{"formula": "(101)-oriented α-cristobalite SiO₂ with a single-silanol surface concentration of 4.9 × 10¹⁴ cm⁻²", "case": "C atom (in C2H6Al; bonded to 3 H and Al; one of 2 alike) of the adsorbed product of the step O-SiMe3* + Al2Me6 → O-Al2Me5* + SiMe4 (earlier: SiMe3(NMe2) binds at O-H and loses NMe2 as HNMe2), surface concentration Γ = 0.61 nm⁻²", "xc": "HSE06 ΔSCF on r²SCAN+rVV10 geometries", "remark": "not checked against measurements; the product may have lower forms", "core-level C 1s binding-energy shift (relative to C bonded to 3 H and Al in gaseous Al2Me6) [eV]": -0.29}